monoclinic C12H12N6O2 in #14; r2SCAN+rVV10; electron effective mass me* at 8° from a 1.5 mₑ; electron effective mass at 8° from the normal to the ab plane 4.5 mₑ; electron effective mass me* along the b direction 12 mₑ
Ac2NiMnO6 in C2/m; r2SCAN+U; electron effective mass me* along the b direction 0.76 mₑ; me* at 2° from c 0.78 mₑ; me* at 2° from the (100) plane normal 0.87 mₑ